Computed values

## Sr2IrAuIn4 (space group Amm2)
r2SCAN results
lattice constant a: 7.937 Å
lattice constant b: 4.509 Å
lattice constant c: 11.18 Å
density: 8.501 g/cm³
mean distance to the nearest neighbour: 2.877 Å
shortest distance between two atoms: 2.765 Å